DFT-PBEsol run on beta-silicon nitride [P63/m], N vacancy, N site at Wyckoff position 2c (3-fold axis), q = +1 (remark: a lower structure may have been missed; this charge state may not be the stable one) finished: vacancy–Si distance (3 nearest Si atoms) = 1.72 Å